{"compound": "CdBeSSe", "space_group": "Cm", "method": "PBEsol+D3(BJ)", "remark": "doubtful: it includes the strain energy of another functional's geometry", "energy of formation [eV per atom]": -0.7}
{"compound": "NaScCdF6", "space_group": "P3", "method": "SevenNet-l3i5 (machine-learned potential)", "energy of formation [eV per atom]": -3.1}
{"compound": "In4N2PAs", "space_group": "Cm", "method": "PBEsol", "energy of formation [eV per atom]": 0.1}
{"compound": "Sn5Si3", "space_group": "Pm", "method": "r²SCAN", "energy of formation [eV per atom]": 0.2}
{"compound": "Sc2Ni2Si", "space_group": "Immm", "method": "rev-vdW-DF2", "remark": "doubtful: it includes the strain energy of another functional's geometry", "energy of formation [eV per atom]": -0.7}
{"compound": "ScCo2Pb", "space_group": "Fm-3m", "method": "r²SCAN", "energy of formation [eV per atom]": -0.1}
{"compound": "ScRhZn2", "space_group": "I4/mmm", "method": "MS2", "energy of formation [eV per atom]": -0.6}
{"compound": "Y3MoRu4", "space_group": "P4/mmm", "method": "LAK", "energy of formation [eV per atom]": -0.2}
{"compound": "MgLa2VO6", "space_group": "R-3", "method": "r²SCAN", "energy of formation [eV per atom]": -3.3}
{"compound": "Al2PSbO8", "space_group": "Cmmm", "method": "r2SCAN+rVV10", "energy of formation [eV per atom]": -2.5}
{"compound": "TiCuAl4", "space_group": "P4/mmm", "method": "MACE-MPA-0 (machine-learned potential)", "energy of formation [eV per atom]": 0.0}
{"compound": "Ag2CdGeTe4", "space_group": "I-42m", "method": "MS0", "energy of formation [eV per atom]": -0.2}
{"compound": "LaLuSi2O7", "space_group": "C2", "method": "PBEsol", "energy of formation [eV per atom]": -3.3}
{"compound": "TaNbVSi6", "space_group": "P2", "method": "AM05", "energy of formation [eV per atom]": -0.6}
{"compound": "Y2ScRh3", "space_group": "P4/mmm", "method": "BEEF-vdW", "energy of formation [eV per atom]": -0.9}
{"compound": "RuAl5", "space_group": "Pmmm", "method": "HSE06", "energy of formation [eV per atom]": -0.3}
{"compound": "MnCoNi10", "space_group": "C2/m", "method": "optB86b-vdW", "remark": "doubtful: it includes the strain energy of another functional's geometry", "energy of formation [eV per atom]": 0.0}
{"compound": "NbInSn", "space_group": "Cmcm", "method": "LDA", "remark": "doubtful: it includes the strain energy of another functional's geometry", "energy of formation [eV per atom]": 0.0}
{"compound": "Cd5STe4", "space_group": "Imm2", "method": "HSE06", "remark": "doubtful: it includes the strain energy of another functional's geometry", "energy of formation [eV per atom]": -0.6}
{"compound": "SnZn4Te2Se3", "space_group": "Cm", "method": "rev-vdW-DF2", "energy of formation [eV per atom]": -0.5}
{"compound": "Rb2HfCl2I4", "space_group": "C2/m", "method": "MS0", "energy of formation [eV per atom]": -1.6}
{"compound": "Cd4MgTe5", "space_group": "R-3m", "method": "optB88-vdW", "remark": "doubtful: it includes the strain energy of another functional's geometry", "energy of formation [eV per atom]": -0.4}
{"compound": "NiCu5", "space_group": "P-6m2", "method": "PET-OMat-S (machine-learned potential)", "energy of formation [eV per atom]": 0.0}
{"compound": "OsInO4", "space_group": "P21/c", "method": "PBEsol", "energy of formation [eV per atom]": -1.3}